First-principles data

At the r²SCAN+D4 level, KBrF6 (space group R-3) shows a lowest optical phonon frequency at Γ (imaginary shown as negative) of 79.67 cm⁻¹, an average high-frequency dielectric constant of 2.456, a static refractive index n(0) averaged over directions of 1.567 and a birefringence Δn (n_e − n_o) of 0.034. At the HSE06 level, Hf2TiAl (space group Fm-3m) (remark: doubtful) shows a lowest optical phonon frequency at Γ (imaginary shown as negative) of 120.6 cm⁻¹. At the PBEsol level, Cd4SnSe5 (space group Imm2) shows a lowest optical phonon frequency at Γ (imaginary shown as negative) of 12.45 cm⁻¹. According to PBEsol, BeAg2PbS4 (space group I-4) has a lowest optical phonon frequency at Γ (imaginary shown as negative) of 35.54 cm⁻¹. At the HSE06 level, layered LiNbO2 shows a lowest optical phonon frequency at Γ (imaginary shown as negative) of 68.46 cm⁻¹. At the PBEsol level, CsYHgF6 (space group P312) (+2% uniaxial strain along [0001]) shows a lowest optical phonon frequency at Γ (imaginary shown as negative) of 50.09 cm⁻¹, an average high-frequency dielectric constant of 2.190, a static refractive index n(0) averaged over directions of 1.480 and a birefringence Δn (n_e − n_o) of -0.082. According to SevenNet-0 (machine-learned potential), NaBiZr2O6 (space group R3) has a lowest optical phonon frequency at Γ (imaginary shown as negative) of 108.7 cm⁻¹. According to HSE06, MgMn2Au3 (space group P4/mmm) (remark: not the ground state) has a lowest optical phonon frequency at Γ (imaginary shown as negative) of 59.80 cm⁻¹. According to HSE06, BaSrF2 (space group R-3m) (biaxial ε_∥ = +1.5%, (0001) plane) has a lowest optical phonon frequency at Γ (imaginary shown as negative) of 72.42 cm⁻¹. At the PBEsol level, NaBaSF (space group P4/nmm) (+1.2% uniaxial strain along [001]) shows a lowest optical phonon frequency at Γ (imaginary shown as negative) of 69.64 cm⁻¹, an average high-frequency dielectric constant of 3.808, a static refractive index n(0) averaged over directions of 1.951 and a birefringence Δn (n_e − n_o) of -0.079. At the HSE06 level, cubic perovskite BaMoO3 (-0.5% uniaxial deformation along [001]) shows a lowest optical phonon frequency at Γ (imaginary shown as negative) of 143.2 cm⁻¹. At the r2SCAN level, Ca4AsP11 (space group P1) (biaxial ε_∥ = +1%, (100) plane) shows a lowest optical phonon frequency at Γ (imaginary shown as negative) of 57.59 cm⁻¹, an average high-frequency dielectric constant of 9.174 and a static refractive index n(0) averaged over directions of 3.029. At the r2SCAN level, Rb2GeF4Br2 (space group I4/mmm) (+1.5% biaxial strain in the (100) plane) shows a lowest optical phonon frequency at Γ (imaginary shown as negative) of 36.83 cm⁻¹, an average high-frequency dielectric constant of 2.233 and a static refractive index n(0) averaged over directions of 1.494. According to r2SCAN, In3AlP3As (space group R3m) (on the lattice of In3AlP3Sb) has a lowest optical phonon frequency at Γ (imaginary shown as negative) of 69.11 cm⁻¹. According to PET-OMAD-S (machine-learned potential), RbCa2Cl5 (space group Immm) (+3.6% shear, axes [010] and [100]) has a lowest optical phonon frequency at Γ (imaginary shown as negative) of 38.19 cm⁻¹. At the r2SCAN level, SnGeP2 (space group I-42d) shows a lowest optical phonon frequency at Γ (imaginary shown as negative) of 62.24 cm⁻¹. According to r2SCAN, Cd3MgSe3Te (space group P3m1) has a lowest optical phonon frequency at Γ (imaginary shown as negative) of 27.66 cm⁻¹, an average κ_L at 300 K of 5.651 W/m-K, a κ_L (⊥ c, 300 K) of 6.090 W/m-K, a c-axis lattice thermal conductivity at 300 K of 4.772 W/m-K and an isotropic average of the lattice thermal conductivity tensor at 300 K in the absence of isotopic disorder of 5.778 W/m-K. At the r2SCAN level, VCoSi (space group F-43m) shows a lowest optical phonon frequency at Γ (imaginary shown as negative) of 310.5 cm⁻¹, an average κ_L at 300 K of 61.31 W/m-K and an isotropic average of the lattice thermal conductivity tensor at 300 K in the absence of isotopic disorder of 62.24 W/m-K. According to r2SCAN, SrHfF6 (space group R-3m) (using the SrTiF6 cell parameters) has a lowest optical phonon frequency at Γ (imaginary shown as negative) of -111.5 cm⁻¹, an average high-frequency dielectric constant of 2.384, a static refractive index n(0) averaged over directions of 1.544 and a birefringence Δn (n_e − n_o) of 0.029. At the rVV10 level, HfNb2Se5Te (space group Cm) shows a lowest optical phonon frequency at Γ (imaginary shown as negative) of 47.16 cm⁻¹. According to r²SCAN+D3(BJ), MgSc2Se4 (space group R-3m) has a lowest optical phonon frequency at Γ (imaginary shown as negative) of 20.30 cm⁻¹. At the r2SCAN level, Ag4TiSe4 (space group I-42m) shows a lowest optical phonon frequency at Γ (imaginary shown as negative) of 14.64 cm⁻¹. At the HSE12 level, Ag2AuTlTiTe4 (space group P-42m) shows a lowest optical phonon frequency at Γ (imaginary shown as negative) of 30.20 cm⁻¹. According to PET-OMAD-S (machine-learned potential), In3Ga2Al2Sb7 (space group I-4m2) has a lowest optical phonon frequency at Γ (imaginary shown as negative) of 30.73 cm⁻¹.